compound, space group, functional, result
Nb2Ru5AlSi2, "P4/mbm, #127", r²SCAN, absorption of a small sphere in water (400 to 700 nm) 9.0 μm²/μm³; absorption of a small sphere in water (700 to 1350 nm) 3.3 μm²/μm³
Nb2V4Mo3, "C2/m, #12", r²SCAN, magnetisation 0.14 T; spin polarisation at Fermi level -31 %
Bi2CuMnS5, Cmc21, r²SCAN, "sizes of spin moments (with spin-orbit coupling, Mn) 3.85 μB; net spin moment (with spin-orbit coupling) 3.98 μB per formula unit"
Cd6SnO8, Fm-3m, r²SCAN shifted to the HSE06 gap, direct absorption at 589 nm 0.21 per μm; efficiency of an ideal solar cell 0.5 μm thick by direct absorption 6.9 %